r2SCAN+U gives MnTa(PO4)3 (space group No. 148) a formation enthalpy of -2.53 eV atom⁻¹.